Simulation summary

Within rev-vdW-DF2//r2SCAN+rVV10, the reaction [C5H13O2Si]* + Ru(tmm)(CO)3 → [C5H13O2Si]Ru(tmm)(CO)2* + CO (Ru(tmm)(CO)3 = tricarbonyl(trimethylenemethane)ruthenium) at a full inhibitor layer of trimethoxy(propyl)silane (bound by Si(nPr)(OMe)3 + H* → SiC5H13O2* + CH4O; 2.0 per nm²), less one molecule per cell, on amorphous WO₃ with 4.1 OH/nm² (model of the native oxide on W) (1.46 nm² supercell) (remark: not checked against measurements; an unconfirmed saddle; one patch of a glass that a learned potential made) is found to have a transition-state energy (relative to the separated reactants) of 1.23 eV and an activation barrier (from the adsorbed state) of 1.98 eV.
Within DD-PBE0 on HSE06 geometries, the Nᵢ–Al_Ga pair in wurtzite GaN (charge +1, spin 1, about Cs symmetry, nucleus: Ga with 4 N at 1.90 to 1.96 Å, 1.96 Å from the atom with the most spin, mean of 2 alike) (remark: the isotropic part lacks core polarization) is found to have an isotropic ⁶⁹Ga hyperfine coupling a of 42.0 MHz and an axial ⁶⁹Ga hyperfine coupling b (A∥ = a + 2b) of 11.2 MHz.
an isolated pair of neutral Ag and Tl atoms (lowest electronic state found, relative to the separate atoms) was studied in scalar-relativistic Hartree-Fock (remark: not checked against measurements; lacks spin-orbit coupling, which matters here), where its interaction energy (2 Å apart) equals 4.783 eV, its interaction energy (2.2 Å apart) equals 1.731 eV and its interaction energy (2.4 Å apart) equals 0.366 eV.
An In atom (bonded to 6 O; to 5 O without the defect; 3.97 Å from the defect) at an O vacancy (charge +2; the missing O was bonded to 3 In; nearest metals In at 2.4 Å, In at 2.6 Å, In at 2.9 Å, Zn at 3.1 Å and In at 4.0 Å) in low-density non-crystalline InGaZnO₄ (mass density 4.75 g/cm³) was studied in HSE06 on r2SCAN geometries (remark: such values missed their lab check, which had only other elements; a learned potential made the glass), where its quadrupole coupling C_Q of ¹¹⁵In equals -196 MHz.
the aqueous cleavage of the Si-O bond of Si(OH)-O at a corner of the cage Si4O6, whose other corners bear H (a cluster model of SiO2) by HF (3 further explicit waters, etchant at 1 mol/L, associative path) was studied in r2SCAN-D4/SMD//B3LYP-D4 (remark: this method missed its lab check; in ωB97M-V/SMD it lies below a neighboring minimum, so is no barrier from that side), where its Gibbs energy of the second transition state relative to the separated reactants (Si-O breaks and H transfer, 25 °C) equals 13.8 kJ/mol.
Within DFT-r2SCAN, the Si_C–C_Si pair in 4H-SiC (4H polytype, charge 0, Cs symmetry, local vibrational mode: the 4th highest of 4, mainly a stretch of C-C, in a phonon gap) (remark: its lab check passed, but had no case like this) is found to have an isotope shift of the harmonic wavenumber (¹³C in place of ¹²C at the defect's C) of -2.8 cm-1 and an isotope shift of the harmonic wavenumber (¹³C in place of ¹²C at a C 1.67 Å from the defect's C) of -16.4 cm-1.
AsH3 adsorbed on Cl-covered Si₀.₅Ge₀.₅(100)-(2×1) in which both atoms of every dimer carry one Cl each (A = 1.22 nm², P = 10 Pa) was studied in transition-state theory on optB88-vdW//r2SCAN+rVV10 (remark: not checked against measurements; one random arrangement of the alloy), where its log10 of the equilibrium fractional coverage by the intact molecule, ignoring reactions (250 °C) equals -8.5.
Within RPBE, Sc-doped Σ5 (310)[001] symmetric tilt grain boundary of bcc Mo (0.78 nm² per solute atom) (remark: only its sign in r2SCAN was checked against measurements) is found to have a Rice-Wang change in the work of separation per solute atom (negative if embrittling) (solute at its most stable site on either fracture surface) of -1.25 eV.
Within optB86b-vdW on r2SCAN geometries, Al migration by the vacancy mechanism in TaN (space group P-6m2) (on Ta's site, paired with a vacancy of Ta) (remark: not checked against measurements; a structure wasn't relaxed in its final electronic state) is found to have a solute-vacancy binding energy (positive if they attract) of 0.54 eV.
Within r2SCAN+rVV10, the reaction Hf* + F* + H(Me2amd)(g) → Hf(Me2amd)* + HF(g) (Me2amd = N,N'-dimethylacetamidinate) at a top Hf atom (originally bonded to already come out onto the surface, 6.3 Å from its site, and has 6 F) on fluorinated monoclinic HfO2(-111), with 18.3 F per nm² (in a rebuilt form of the surface, 1.31 nm² cell) (remark: not checked against measurements; the surface has many rebuilt forms, and lower ones may exist; the surface is metastable, as it has a lower form) is found to have a reaction energy of the ligand's uptake of -0.04 eV.
Within ωB97M-V//ωB97X-D3(BJ), the reactant complex of the gas-phase ligand exchange Ti(N(CH3)2)2Cl2 + AlH3 → TiH(N(CH3)2)Cl2 + AlH2(N(CH3)2) (singlet) (remark: not checked against measurements) is found to have an enthalpy at 298 K relative to the separated reactants of -90.4 kJ/mol.
Within transition-state theory on RPBE//r2SCAN+rVV10, the reaction SiH2Cl2(g) + H* → SiH2Cl* + HCl(g) (exchange with a surface group; the two bonds swap partners) at a surface Ge atom on H-covered Ge(001)-2×1 (2.56 nm² cell) (remark: not checked against measurements) is found to have a log10 of the rate of crossing the barrier in s⁻¹ (from the gas at 1 Torr, per free site, 300 °C) of -16.5, a log10 of the rate of crossing the barrier in s⁻¹ (from the gas at 1 Torr, per free site, 400 °C) of -13.6 and a log10 of the rate of crossing the barrier in s⁻¹ (from the gas at 1 Torr, per free site, 500 °C) of -11.5.
dissociation of adsorbed Ti(C₂H₅)Br₃ into Ti(C₂H₄)Br₃* and H* on Al-terminated Al₃Ti(110) was studied in harmonic transition-state theory on optB88-vdW//rev-vdW-DF2 (remark: the same calculation in rev-vdW-DF2 missed its lab check on barriers), where its log10 of the forward rate constant in s⁻¹ (200 °C) equals -2.1, its log10 of the forward rate constant in s⁻¹ (300 °C) equals 0.5, its log10 of the forward rate constant in s⁻¹ (400 °C) equals 2.3 and its log10 of the backward rate constant in s⁻¹ (300 °C, per site at unit coverages) equals 3.0.
Within r2SCAN-D4//ωB97X-D3(BJ), gaseous AuBr3 (name: gold tribromide) is found to have an electronic energy of the triplet relative to the singlet of 0.49 eV.
An In atom (bonded to 6 O; 3.98 Å from the defect) at an O vacancy (charge 0; the missing O was bonded to 1 In, 1 Ga and 2 Zn; nearest metals Zn at 1.5 Å, Ga at 1.7 Å, In at 1.9 Å, Zn at 2.6 Å and Zn at 3.6 Å) in amorphous indium gallium zinc oxide with an atomic ratio of In:Ga:Zn = 2:1:2 was studied in LAK on r2SCAN geometries (remark: such values missed their lab check, which had only other elements; a learned potential made the glass), where its quadrupole coupling C_Q of ¹¹⁵In equals 267 MHz.
interstitial C at the asymmetric 22° grain boundary (10 -9 -1 7)/(5 -11 6 7) in hcp Ru (site ranked 1 of 101 from the most stable by a learned potential, 0.84 solute atoms per nm²) was studied in DFT-r2SCAN (remark: not checked against measurements; the solute changed the boundary's structure; may depend on the cell's size), where its segregation energy from its most stable site in bulk Ru (negative if bound) equals -1.84 eV.